When an O atom (bonded to 3 In; 2.71 Å from the defect) at an O vacancy (charge 0; the missing O was bonded to 3 In and 1 Ga; nearest metals Ga at 1.8 Å, In at 2.0 Å, In at 2.3 Å, In at 2.6 Å and Ga at 3.6 Å) in InGaZnO4 with an amorphous structure is calculated with HSE06 on r2SCAN geometries (remark: such values missed their lab check; a learned potential made the glass; it may ionize in a larger cell), the C_Q(¹⁷O) is 5.28 MHz.